Calculations on Ti on the Nb site (Ti(Nb)) in β-Nb2C (1 out of 18) with hybrid DFT (HSE06) yield a substitution energy of 0.04 eV.
Calculations on Cd substituting for Na in NaInGe in F-43m (1 in 8) with SevenNet-0 (machine-learned potential) yield a substitution energy of 0.35 eV.